Simulation summary

formula	space group	case	theory	result
2H-MoTe2	P63/mmc	Ge on Te's site	HSE06	shortest Ge–Mo separation, defect charge 0 2.52 Å; off-centre displacement of the Ge atom at charge 0 0.66 Å
2H-MoS₂	-	Ge-for-S substitution	DD-RSH-CAM	shortest Ge–Mo separation, defect charge 0 2.55 Å; off-centre displacement of the Ge atom at charge 0 0.34 Å; shortest Ge–Mo separation, defect charge -1 2.53 Å; off-centre displacement of the Ge atom at charge -1 0.21 Å